{"formula": "MoTe2", "case": "atomically thin sheet, uniaxial ε = +2.4% along the shortest lattice translation", "xc": "PBEsol", "strain energy [meV atom⁻¹]": 4.829, "2D uniaxial stress σ (positive in tension) [N/m]": 1.870}